Within harmonic transition-state theory on rev-vdW-DF2, CHC* dissociation to C2* + H* at the (110) surface of tungsten (remark: this method missed its lab check on barriers) is found to have a log10 k$_{fwd}$ (s⁻¹) at 200 °C of 3.8, a log10 k$_{fwd}$ (s⁻¹) at 300 °C of 5.5, a log10 k$_{fwd}$ (s⁻¹) at 400 °C of 6.7 and a lg(k$_{rev}$/s⁻¹) at 300 °C, site-normalised, unit coverages of 3.4. Within optB88-vdW//rev-vdW-DF2, CH$_3$CHCH_ads → CH$_2$CHCH_ads + H_ads on silicon-terminated NiSi$_2$(111) (remark: the same calculation in rev-vdW-DF2 missed its lab check) is found to have an E$_{TS}$ − E$_{IS}$, with the adsorbed reactant as initial state of 1.11 eV. polar orthorhombic (Pca21) ZrO2 with Sr on 3.12% of the cation sites and compensating vacancies on 1.56% of the O sites (clamped to the polar phase's (111) plane at +3% biaxial strain, in its own lowest orientation, one quasi-random Zr31SrO63 cell) was studied in r2SCAN meta-GGA (remark: not checked against measurements), where its theoretical band gap (counting any defect levels) equals 4.1 eV. an adlayer of atomic Br on Mo(110) (1.12 nm² cell) was studied in rev-vdW-DF2, where its integral formation energy per adsorbate at 0.9 nm⁻², referred to gaseous Br$_2$ equals -2.81 eV, its integral formation energy per adsorbate at 1.8 nm⁻², referred to gaseous Br$_2$ equals -2.84 eV, its integral formation energy per adsorbate at 3.6 nm⁻², referred to gaseous Br$_2$ equals -2.85 eV, its integral formation energy per adsorbate at 5.3 nm⁻², referred to gaseous Br$_2$ equals -2.78 eV, its integral formation energy per adsorbate at 6.2 nm⁻², referred to gaseous Br$_2$ equals -2.70 eV and its integral formation energy per adsorbate at 7.1 nm⁻², referred to gaseous Br$_2$ equals -2.67 eV. the reaction cyclo[CCH(O)CH2CH2CCHCHCH]* → CCHCHCHCCH2CH2CHO* on Rh(111) was studied in harmonic transition-state theory on optB88-vdW//rev-vdW-DF2 (remark: the same calculation in rev-vdW-DF2 missed its lab check on barriers), where its log10 k$_{fwd}$ (s⁻¹) at 200 °C equals 5.7, its log10 k$_{fwd}$ (s⁻¹) at 300 °C equals 7.1, its log10 k$_{fwd}$ (s⁻¹) at 400 °C equals 8.1 and its base-10 logarithm of the reverse reaction rate constant in s⁻¹ at 300 °C equals 6.2. gaseous OsCp (name: (cyclopentadienyl)osmium) was studied in r²SCAN-D4//ωB97X-D3(BJ) (remark: not checked against measurements; a structure keeps a stray imaginary mode), where its IE_ad equals 6.25 eV and its E(neutral) − E(anion) with both at the neutral equilibrium geometry equals 0.78 eV. [Ce(C$_3$H$_3$O$_4$)(OH)(H$_2$O)$_6$]²⁺ in aqueous solution (square antiprismatic, singlet, ligand bound by 1 carboxyl O, protonated at carboxyl O; ligand, in any protonation state: malonate) was studied in B3LYP-D4/C-PCM with no outer waters, where its max. harmonic vib. freq. equals 3831 cm^-1. an unsupported (010) nanosheet comprising 7 cationic layers of orthorhombic Pca21-ZrO$_2$ (bare slab, polar direction along c) was studied in one-shot HSE06 on r²SCAN+rVV10 orbitals and geometries (remark: not checked against measurements), where its surface energy (mean of both faces) equals 1.8 J/m2, its energy above the bulk monoclinic (P21/c) polymorph equals 485.1 meV per cation and its parent-crystal ΔE vs. bulk monoclinic (P21/c) equals 62.4 meV per cation.